{"formula": "Ti4AlN3 MAX phase", "case": "C replacing N (C_{N}) (site 1 of 2), 16.7% C substitution", "xc": "r2SCAN meta-GGA", "lattice constant a [Å]": 2.992, "lattice constant c [Å]": 23.41, "mean distance from the doped site to its 6 nearest neighbours [Å]": 2.127, "change in volume per atom [%]": 0.836}
{"formula": "tetragonal Mg4ScZn5 (101)", "sg": "P4/mmm", "case": "12.8 Å thick", "xc": "GAM", "work function [eV]": 3.75}
{"formula": "triclinic CuC4NH3I", "sg": "P-1", "xc": "rev-vdW-DF2", "formation energy [eV/atom]": -0.07}
{"formula": "TbCo2B2", "sg": "I4/mmm", "xc": "DFT (PBEsol)", "remark": "not the ground state", "formation energy [eV/atom]": -0.62}